First-principles data

1. MnFeGe (Pmmn), +0.8% biaxial strain in the (001) plane: LDA calculated band gap E_g 0.00 eV
2. Zn2Ta3O8 (C2/m): r2SCAN ⟨d⟩ from the Zn site to its 6 NNs 2.256 Å
3. C16H11ClO (P1): r²SCAN+D3(BJ) (remark: doubtful) conduction-band effective mass 5.80 m₀
4. MgHgS2 (P3m1): LDA elastic stiffness constant C13 50.30 GPa, elastic stiffness constant C33 91.48 GPa, elastic stiffness constant C44 11.68 GPa, VRH Poisson's ratio 0.401, longitudinal sound speed in the polycrystalline material 4.012 km/s, transverse sound velocity v_t of the polycrystalline aggregate 1.629 km/s
5. Rh10SiGe5 (Pm): PET-OMAD-S (machine-learned potential) E_form -0.57 eV per atom
6. Nb3CrC2N2 (P3m1), in the ferromagnetic phase: HSE06 calculated band gap E_g 0.00 eV
7. WMoRuIr5 (Pmm2): HSE06 density of states within about 0.2 eV of the Fermi energy 0.381 states/eV per atom
8. Bi4Sc4Se8TeS3 (Pm): r²SCAN+D3(BJ) (remark: doubtful: it includes the strain energy of another functional's geometry) E_form -1.15 eV per atom